DFT results

* Mg4IrPtSi2 (space group P-6m2), on the lattice of Mg4IrPtAl2: rev-vdW-DF2 DOS within ~0.2 eV of EF 0.165 states/eV per atom
* rhombohedral Ca2AuO2Br (space group R-3m), -4.5% biaxial strain in the (0001) plane, other dimensions held: DD-RSH-CAM calculated Eg (direct) 4.741 eV
* tetragonal WCuAl4 (space group I4/mmm): DFT (LDA) (remark: without LO-TO splitting) highest Γ-point phonon frequency 420 cm-1
* tetragonal MgCdHgSe3 (space group P-4m2): DD-r²SCANH calculated electronic band gap 1.70 eV
* MgHgTe2 (space group P3m1), on the lattice of CdHgTe2: DFT (PBEsol) calculated electronic band gap 0.25 eV
* Rb2NaInI4 (space group P2/m): DFT (LDA) (remark: doubtful: it includes the strain energy of another functional's geometry) formation energy per atom -1.38 eV/atom
* hexagonal cadmium selenide, at 1 GPa: hybrid DFT (HSE06) calculated electronic band gap 1.61 eV [expt.: CdSe (wurtzite, P63mc) at ambient pressure: band gap = 1.73 eV (at Γ)]
* orthorhombic La4Pt4SbAs3 (space group Imm2): r²SCAN+SOC DOS within ~0.4 eV of EF 0.329 states/eV per atom
* tetragonal CdPb4Te5 (space group I4/mmm): PET-OMat-S (machine-learned potential) average volume per atom 34.2 A^3/atom
* orthorhombic Li3Cl2At (space group Imm2): DFT (r2SCAN) average volume per atom 24.9 A^3/atom
* orthorhombic Ca2MgPAs (space group Cmc21), +2.4% biaxial strain in the (010) plane: DFT (r2SCAN) lowest zone-center optical phonon frequency (negative if imaginary) 95.33 cm-1, relative permittivity εr (electronic contribution, averaged over directions) 7.415, orientationally averaged refractive index in the long-wavelength limit 2.723
* H3BOF4 (space group P-1): HSE06+D3(BJ) calculated electronic band gap 10.11 eV